Computed values

HSE06 hybrid DFT predicts that an As_P center in IrPTe (space group Pbca, #61) (sublattice concentration 1/8) (remark: doubtful: it includes the strain energy of another functional's geometry) has a substitution energy of 0.27 eV. DFT (PBEsol) gives the (101̄1) facet of SrTiO₃ (space group R3̄, #148) (17.8 Å thick film) a calculated band gap of 3.52 eV. In the lab, bulk SrTiO3 (cubic perovskite, Pm-3m) shows a band gap of 3.2 eV. DFT (PBEsol) predicts that Sc₂Rh₄TlAl (space group P4/mmm, #123) has a density of states within about 0.4 eV of the Fermi level of 0.283 states/eV per atom. optB88-vdW predicts that a Sb_Te center (site 6 of 6) in HfMo₃Se₂Te₆ (space group P3m1, #156) (sublattice concentration 1/24) has a density of states within about 0.4 eV of the Fermi level of 0.262 states/eV per atom.